wurtzite GaN [P63mc], Sr on Ga's site, charge 0, spin 1/2, about Cs symmetry, nucleus: Ga with 4 N at 1.93 to 1.95 Å, 3.29 Å from the atom with the most spin by HSE06 (remark: the isotropic part lacks core polarization) -> gallium-69 hyperfine parameter along the principal axis of weakest coupling -5.93 MHz, intermediate-magnitude principal value of the ⁶⁹Ga hyperfine tensor -7.33 MHz, principal value of A(⁶⁹Ga) with the greatest magnitude -7.90 MHz